Calculated properties

r²SCAN+rVV10 on rev-vdW-DF2 geometries gives an ordered monolayer of the phosphonic acid C12H27O3P (R-PO(OH)2 → RPO3H* + ½ H2, R = dodecyl) on adsorbate-free Co(0001) surface (4.76 molecules per nm², 1 per cell) (remark: this kind of calculation missed its lab check; such changes were mostly too negative) a change in work function on coating of -1.62 eV.
BEEF-vdW on rev-vdW-DF2 geometries predicts that an ordered monolayer of the sulfonic acid C8H18O3S (R-SO3H → RSO3* + ½ H2, R = octyl) on adsorbate-free Mo(110) surface (4.77 molecules per nm², 1 per cell) (remark: this kind of calculation missed its lab check; such changes were mostly too negative) has a change in work function on coating of -2.91 eV.
r²SCAN+rVV10 on rev-vdW-DF2 geometries predicts that an ordered monolayer of the carboxylic acid C13H26O2 (R-COOH → RCOO* + ½ H2, R = dodecyl) on adsorbate-free W(110) surface (3.54 molecules per nm², 1 per cell) (remark: this kind of calculation missed its lab check; such changes were mostly too negative; a carboxylate has bent over, and binds through its carbon too; a packing with broken molecules is lower, so the layer may not last) has a change in work function on coating of -1.19 eV.
r²SCAN+rVV10 on rev-vdW-DF2 geometries gives an ordered monolayer of the thiol C8H18S (R-SH → RS* + ½ H2, R = octyl) on adsorbate-free Ta(110) surface (3.72 molecules per nm², 2 per cell) (remark: this kind of calculation missed its lab check; such changes were mostly too negative) a change in work function on coating of -2.28 eV.
BEEF-vdW on rev-vdW-DF2 geometries gives an ordered monolayer of the silanetriol C8H20O3Si (O-H* + R-Si(OH)3 → O-Si(OH)2R* + H2O, R = octyl) on hydroxylated α-Al2O3(0001), with 15.3 bridging OH per nm² (5.11 molecules per nm², 1 per cell) (remark: this kind of calculation missed its lab check; such changes were mostly too negative; the silanes aren't cross-linked) a change in work function on coating (the step in the vacuum level, with no band bending) of 1.01 eV.
optB88-vdW on rev-vdW-DF2 geometries predicts that an ordered monolayer of the phosphonic acid C6H7O3P (R-PO(OH)2 → RPO3H* + ½ H2, R = phenyl) on adsorbate-free Au(111) surface (4.58 molecules per nm², 2 per cell) (remark: this kind of calculation missed its lab check; such changes were mostly too negative; noisy by about 0.05 eV; without the herringbone reconstruction) has a change in work function on coating of -1.21 eV.
r²SCAN+rVV10 on rev-vdW-DF2 geometries predicts that an ordered monolayer of the thiol C18H38S (R-SH → RS* + H*, R = octadecyl, H* on a surface anion) on pristine (1̄11) facet of monoclinic-phase HfO₂ (4.58 molecules per nm², 2 per cell) (remark: this kind of calculation missed its lab check; such changes were mostly too negative; protons moved, so the layer isn't quite the equation's product) has a change in work function on coating (the step in the vacuum level, with no band bending) of -0.62 eV.
BEEF-vdW on rev-vdW-DF2 geometries predicts that an ordered monolayer of the thiol C2H6S (R-SH → RS* + H*, R = ethyl, H* on a surface anion) on pristine (1̄11) facet of monoclinic-phase ZrO₂ (4.51 molecules per nm², 2 per cell) (remark: this kind of calculation missed its lab check; such changes were mostly too negative; protons moved, so the layer isn't quite the equation's product) has a change in work function on coating (the step in the vacuum level, with no band bending) of -1.35 eV.
optB88-vdW on rev-vdW-DF2 geometries predicts that an ordered monolayer of the carboxylic acid C3H6O2 (R-COOH → RCOO* + ½ H2, R = ethyl) on bare Cu(111) (5.21 molecules per nm², 2 per cell) (remark: this kind of calculation missed its lab check; such changes were mostly too negative; noisy by about 0.05 eV) has a change in work function on coating of -0.98 eV.
rev-vdW-DF2 predicts that an ordered monolayer of the sulfonic acid C18H38O3S (R-SO3H → RSO3* + H*, R = octadecyl, H* on a surface anion) on clean anatase TiO₂(101) surface (5.17 molecules per nm², 2 per cell) (remark: this kind of calculation missed its lab check; such changes were mostly too negative) has a change in work function on coating (the step in the vacuum level, with no band bending) of -0.88 eV.
BEEF-vdW on rev-vdW-DF2 geometries gives an ordered monolayer of the carboxylic acid C13H10O2 (R-COOH → RCOO* + H*, R = biphenyl-4-yl, H* on a surface anion) on uncoated Cu₂O(111) substrate (3.23 molecules per nm², 1 per cell) (remark: this kind of calculation missed its lab check; such changes were mostly too negative; a non-stoichiometric surface may be more stable; protons moved, so the layer isn't quite the equation's product; includes a rearrangement of the surface) a change in work function on coating (the step in the vacuum level, with no band bending) of -1.50 eV.
r²SCAN+rVV10 on rev-vdW-DF2 geometries predicts that an ordered monolayer of the silanetriol C2H8O3Si (O-H* + R-Si(OH)3 → O-Si(OH)2R* + H2O, R = ethyl) on β-Si₃N₄(0001) surface with 6.0 OH/nm² and 6.0 NH/nm² (2 molecules per nm², 1 per cell) (remark: this kind of calculation missed its lab check; such changes were mostly too negative; the silanes aren't cross-linked) has a change in work function on coating (the step in the vacuum level, with no band bending) of -0.81 eV.
rev-vdW-DF2 gives an ordered monolayer of the alkyne C14H26 (R-C≡CH → RCC* + ½ H2, R = dodecyl) on adsorbate-free Ru(0001) surface (5.29 molecules per nm², 1 per cell) (remark: this kind of calculation missed its lab check; such changes were mostly too negative) a change in work function on coating of -1.54 eV.
BEEF-vdW on rev-vdW-DF2 geometries gives an ordered monolayer of the thiol C12H26S (R-SH → RS* + H*, R = dodecyl, H* on a surface anion) on bare GaN(10-10) (3.04 molecules per nm², 1 per cell) (remark: this kind of calculation missed its lab check; such changes were mostly too negative) a change in work function on coating (the step in the vacuum level, with no band bending) of -0.03 eV.
rev-vdW-DF2 predicts that an ordered monolayer of the amine C12H27N (R-NH2 → RNH2*, R = dodecyl) on bare monoclinic WO3(001) (3.69 molecules per nm², 2 per cell) (remark: this kind of calculation missed its lab check; such changes were mostly too negative) has a change in work function on coating (the step in the vacuum level, with no band bending) of -1.99 eV.
r²SCAN+rVV10 on rev-vdW-DF2 geometries gives an ordered monolayer of the alkene C13H24 (Si-H* + R-CH=CH2 → Si-CH2CH2R*, R = undec-10-enyl) on Si(100)-(2×1), with one H on each dimer atom (3.38 molecules per nm², 2 per cell) (remark: this kind of calculation missed its lab check; such changes were mostly too negative) a change in work function on coating (the step in the vacuum level, with no band bending) of -0.52 eV.
BEEF-vdW on rev-vdW-DF2 geometries predicts that an ordered monolayer of the thiol C12H26S (R-SH → RS* + ½ H2, R = dodecyl) on adsorbate-free Ag(111) surface (5.56 molecules per nm², 2 per cell) (remark: this kind of calculation missed its lab check; without the metal adatoms that real thiolates bind; such changes were mostly too negative) has a change in work function on coating of -0.69 eV.
optB88-vdW on rev-vdW-DF2 geometries gives an ordered monolayer of the silanetriol C12H25F3O3Si (O-H* + R-Si(OH)3 → O-Si(OH)2R* + H2O, R = 12,12,12-trifluorododecyl) on α-quartz SiO₂(0001) slab with a geminal hydroxyl coverage of 9.7 OH/nm² (3.25 molecules per nm², 2 per cell) (remark: this kind of calculation missed its lab check; such changes were mostly too negative; the silanes aren't cross-linked) a change in work function on coating (the step in the vacuum level, with no band bending) of 1.32 eV.
rev-vdW-DF2 predicts that an ordered monolayer of the phosphonic acid C12H27O3P (R-PO(OH)2 → RPO3H* + ½ H2, R = dodecyl) on uncoated TiN(100) substrate (4.48 molecules per nm², 2 per cell) (remark: this kind of calculation missed its lab check; such changes were mostly too negative) has a change in work function on coating of 0.39 eV.